DFT results

With r²SCAN, we obtain for Zr3Co2Cu3 [P-62m] (-0.75% uniaxial strain along [0001]) an atomic volume of 15.6 Å³/atom.
Calculations on rhombohedral Al3 Ir1 Mo3 Pt1 [R3] with HSE yield a calculated bandgap of 0.00 eV.
With PET-OMat-S (machine-learned potential), we obtain for orthorhombic ordered CuGeS0.5Se1.5 [Cmmm] an incompressibility of 74 GPa.
Calculations on Ni8CuRhAl10 [I4/mmm] (+4.5% biaxial strain in the (001) plane) with BEEF-vdW yield a D(E) averaged from about 0.4 eV below to about 0.4 eV above EF of 0.421 states/eV per atom.
With PET-OMat-S (machine-learned potential), we obtain for hexagonal dicobalt germanide [P63/mmc] a ΔHf of -0.09 eV/atom.
With HSE, we obtain for orthorhombic Ag2 Ba1 S3 Se1 Si1 [Cmc21] an atomic volume of 24.1 Å³/atom.
Calculations on Au8Mg3 [C2/m] with PET-OMat-S (machine-learned potential) yield an atomic volume of 17.8 Å³/atom.
Calculations on trigonal Hg1 Se3 Te3 Zn5 [P3m1] (+2.25% shear strain between [11-20] and [1-100]) with Stillinger-Weber (force field) yield a strain energy per atom of 1.163 meV atom⁻¹ and a shearing stress of 0.637 GPa.
With HSE, we obtain for monoclinic In3 Sb1 Se6 [P21/m] (on the lattice of SbIn3S6) a calculated direct gap Eg,dir of 1.754 eV.
Calculations on tetragonal scandium disilicide (ScSi2) [I4/mmm] with sX-LDA yield a D(E) averaged from about 0.2 eV below to about 0.2 eV above EF of 0.692 states/eV per atom and a ⟨vF⟩ of 6.575 10⁵ m/s.
With PET-OMat-S (machine-learned potential), we obtain for orthorhombic As4 La1 Y3 [Cmmm] (remark: without LO-TO splitting) a highest phonon wavenumber at q = 0 (without LO–TO splitting) of 191 cm-1.
Calculations on trigonal Ag1 Sc1 Te2 [P3m1] with GGA-PBEsol yield an elastic stiffness coefficient c33 of 82.45 GPa, an elastic stiffness coefficient c44 of 12.40 GPa, a Poisson's ratio (Voigt–Reuss–Hill average) of 0.379, a longitudinal wave velocity of the polycrystalline aggregate of 3.513 km/s, a vt (polycrystal) of 1.554 km/s and a Debye temperature ΘD from the average sound velocity of 171.9 K.
With r²SCAN+D3(BJ), we obtain for C10H4Cl5NO2S [P-1] a longest S bond length in the first coordination shell of 1.776 Å.
Calculations on tetragonal Al2 Mn1 Ta1 [P4/mmm] with PET-OMat-S (machine-learned potential) yield a lowest Γ-point phonon frequency excluding acoustic modes (imaginary reported as negative) of 123.3 cm-1.
Calculations on rhombohedral Co3 Fe1 Sc2 [R-3m] (+1.6% biaxial strain in the (0001) plane) with GGA-PBEsol (remark: doubtful) yield a net magnetic moment μ of 0.64 Bohr magnetons per atom.
Calculations on trigonal Ag1 Co2 Cu2 In1 [P3m1] with GGA-PBEsol yield a lattice constant a of 4.200 Å, a unit cell dimension c of 5.222 Å, a mass per unit volume of 9.737 g/cm³ and a mean NN distance of 2.544 Å.